## SrSi₇N₁₀ [Pc], evaluated at temperature T = 600 K
DFT (r2SCAN) results
upper cut-off frequency enclosing 50% of the integrated spectral thermal conductivity κ(ω) for 100 nm grains: 306 cm-1
upper cut-off frequency enclosing 90% of the integrated spectral thermal conductivity κ(ω) for 100 nm grains: 611 cm-1